r²SCAN predicts that Cu4MnSn (#216) has a bulk modulus B of 127 GPa. r²SCAN+rVV10 predicts that Cs2HgInBi2 (Ibam) has a bulk modulus B of 18 GPa. r²SCAN gives orthorhombic Ni3Sb a bulk modulus B of 188 GPa. r²SCAN+rVV10 gives O3S (#14) a bulk modulus B of 17 GPa. r²SCAN+rVV10 gives LiLa3SnTe3 (P21/m) a bulk modulus B of 40 GPa. r²SCAN predicts that KTa3O8 (Cmcm) has a bulk modulus B of 68 GPa. r²SCAN gives TiFeSb (P63mc) a bulk modulus B of 106 GPa. r²SCAN gives Pt2CuAl (P4/mmm) a bulk modulus B of 218 GPa. r²SCAN gives CsF5OTe (#1) a bulk modulus B of 14 GPa. r²SCAN+rVV10 predicts that KGaAl4O2N4 (I-4m2) has a bulk modulus B of 145 GPa. r²SCAN predicts that NiAs-type CoSb has a bulk modulus B of 113 GPa. r²SCAN+rVV10 predicts that BiNa2SbSe4 (#74) has a bulk modulus B of 43 GPa. GGA-PBEsol predicts that MgNb2O4 (#60) has a bulk modulus B of 167 GPa. r²SCAN predicts that Ba5O9Sn2 (#5) has a bulk modulus B of 99 GPa. r²SCAN+U+rVV10 predicts that Fe15O16 (#2) has a bulk modulus B of 147 GPa. r²SCAN predicts that LiMgO6SbTi (#146) has a bulk modulus B of 129 GPa. r²SCAN predicts that F12HfI4Zr3 (#12) has a bulk modulus B of 32 GPa. r²SCAN+rVV10 gives MoRbSe32Sn30 (#1) a bulk modulus B of 28 GPa. r²SCAN predicts that Zr3Ni6Si2 (Im-3m) has a bulk modulus B of 176 GPa. r²SCAN predicts that CrN33O15TiZr30 (#1) has a bulk modulus B of 201 GPa. r²SCAN+rVV10 predicts that Ba4H17La3 (#148) has a bulk modulus B of 40 GPa. r²SCAN gives C18Sc6V13 (#148) a bulk modulus B of 243 GPa. r²SCAN gives AlBe2CuMg4Te20Zn12 (#82) a bulk modulus B of 48 GPa. r²SCAN predicts that Er6Ge2MgS14 (#143) has a bulk modulus B of 68 GPa. r²SCAN+U predicts that Ca3O6W (#146) has a bulk modulus B of 119 GPa. r²SCAN predicts that C2N5Ti8 (#71) has a bulk modulus B of 257 GPa. r²SCAN predicts that BeRe3N6 (Cmc21) has a bulk modulus B of 188 GPa. r²SCAN+rVV10 gives Bi2CsSe2Y3 (#166) a bulk modulus B of 47 GPa. r²SCAN+rVV10 predicts that RbSnGeSiP3 (Cmc21) has a bulk modulus B of 32 GPa. GGA-PBEsol predicts that Hf2N4ScSr (#166) has a bulk modulus B of 202 GPa. r²SCAN gives Ac4As2NSb (#122) a bulk modulus B of 57 GPa. Experiment gives OSr (halite, Fm-3m) a bulk modulus of 91 GPa (298 K, isothermal). r²SCAN predicts that OSr (#14) has a bulk modulus B of 79 GPa.